| formula | space group | system | theory | remark | result |
|---|---|---|---|---|---|
| CsRbPtC2 | P3m1 | neutral Cs-on-Rb antisite, 30-atom cell, from the pure elements | r²SCAN+rVV10 | - | energy of formation -0.13 eV |
| tetragonal Mo4Ta5 | I4/mmm | - | DFT (r2SCAN) | - | calculated E_gap 0.00 eV |
| trigonal WTa2Se2Te4 | P3m1 | - | r²SCAN+rVV10 | - | density of states within about 0.4 eV of the Fermi energy 0.535 states/eV per atom |
| cubic Sr3GeO5 | P-43m | neutral V_Sr center, 36-atom supercell | DFT-PBEsol | - | cell spin magnetic moment 2 μ_B; largest local magnetic moment (spin contribution) 0.597 μ_B |
| cubic Mn2VAs | Fm-3m | - | DFT-PBEsol | - | density of states within about 0.2 eV of the Fermi energy 0.430 states/eV per atom; Fermi velocity averaged over the Fermi surface 2.098 10⁵ m/s; G_VRH 105.5 GPa; modulus of elasticity (Hill average) 279.3 GPa; C11 424.5 GPa; C12 183.2 GPa |
| monoclinic Sr4SbAsBr2 | P2_1/m | - | hybrid DFT (HSE06) | - | average distance from As to its 6 nearest neighbors 3.083 Å |
| Pd6Sn2P | P31m | neutral Pd vacancy (10-fold site), 27-atom cell, from the pure elements | r²SCAN+D3(BJ)-ATM+SOC | doubtful: it includes the strain energy of another functional's geometry | energy of formation 1.30 eV |
| MgSn2ZnO4 | Pm | - | HSE06+D3(BJ) | - | calculated largest E_g near the Fermi energy 2.291 eV; calculated energy gap between occupied and unoccupied states 2.291 eV |